## monoclinic V₆O₇F₅ [C2]
WC results
remark: doubtful: it includes the strain energy of another functional's geometry
energy relative to the Amm2 order with 62% unlike pairs: -64.39 meV/atom